We ran r2SCAN+U+rVV10 on CsAgFe₂I₈ [P-3] and found that its electron effective mass is 9.60 electron masses.
When ordered SnTe₀.₂₅S₀.₇₅ [Pmn2₁] is calculated with r2SCAN+rVV10, the electron effective mass is 0.40 electron masses.
We ran r2SCAN+rVV10 on C10H7BF2 [P21/c] and found that its electron effective mass is 12.00 electron masses.
We ran r²SCAN on MgMnMo₂N₄ [P2/c] and found that its electron effective mass is 2.10 electron masses.
We ran r2SCAN+rVV10 on FrRb₂Ag₃As₂ [R-3m] and found that its electron effective mass is 0.31 electron masses.
We ran r2SCAN+rVV10 on Tl₃Ac₂PuSe₆ [C2/m] and found that its electron effective mass is 13.00 electron masses.
We ran r²SCAN on ordered Hg₀.₈Cd₀.₂F₂ [I4/m] and found that its electron effective mass is 0.35 electron masses.
We ran r2SCAN+U on Na₂CaVCl₆ [R3] and found that its electron effective mass is 5.20 electron masses.
When ordered K₂.₅Na₀.₅OCl [Amm2] is calculated with r2SCAN+rVV10, the electron effective mass is 0.44 electron masses.
When Na₂TiSnCl₈ [P2/m] is calculated with r2SCAN+rVV10, the electron effective mass is 0.88 electron masses.
We ran r²SCAN on Li₃PbMnO₆ [P1] and found that its electron effective mass is 21.00 electron masses.
When langbeinite-type K₂Zn₂(SO₄)₃ is calculated with r²SCAN, the electron effective mass is 0.51 electron masses.
We ran r²SCAN on wurtzite AlP and found that its electron effective mass is 0.33 electron masses.
When KAgSc₂Br₈ [P2/m] is calculated with r2SCAN+rVV10, the electron effective mass is 2.30 electron masses.
We ran r2SCAN+rVV10 on Sc₃SI₄Br₃ [P3m1] and found that its electron effective mass is 1.90 electron masses.
When C10H10Cl2N2O2 [P21] is calculated with r2SCAN+rVV10, the electron effective mass is 9.60 electron masses.
When MgAuF₆ [R-3] is calculated with r²SCAN, the electron effective mass is 10.00 electron masses.
When Li₄ReO₅ [P-1] is calculated with r²SCAN, the electron effective mass is 4.10 electron masses.
We ran r2SCAN+U on Sr₂MnTaO₆ [C2/m] and found that its electron effective mass is 0.63 electron masses.
We ran r2SCAN+rVV10 on BaSrMgCl6 [P-31c] and found that its electron effective mass is 0.44 electron masses.
When RuP₄ [C2/c] is calculated with r²SCAN, the electron effective mass is 1.00 electron masses.
When Cs₂InAs [Amm2] is calculated with r2SCAN+rVV10, the electron effective mass is 1.00 electron masses.
We ran r2SCAN+U on UAm3O7 [Cmcm] and found that its electron effective mass is 12.00 electron masses.
We ran r²SCAN on Pb2Ac2O7 [Fd-3m] and found that its electron effective mass is 0.29 electron masses.
We ran r²SCAN on KAgH₂ [I-42d] and found that its electron effective mass is 0.44 electron masses.
We ran r2SCAN+U on BaSrFe4O8 [Cmc21] and found that its electron effective mass is 39.00 electron masses.
When C₁₃H₉AlBCl₆N [P-1] is calculated with r2SCAN+rVV10, the electron effective mass is 4.40 electron masses.
When C5H4N2O5Sr [P21/c] is calculated with r2SCAN+rVV10, the electron effective mass is 4.60 electron masses.
We ran r2SCAN+rVV10 on AuAsO₂ [C2] and found that its electron effective mass is 0.32 electron masses.
When NaN₃ [C2/m] is calculated with r²SCAN, the electron effective mass is 1.10 electron masses.
When half-Heusler TbPdBi is calculated with r2SCAN+rVV10, the electron effective mass is 0.48 electron masses.
We ran r2SCAN+rVV10 on Li₂CaCeTe₄ [P2/m] and found that its electron effective mass is 42.00 electron masses.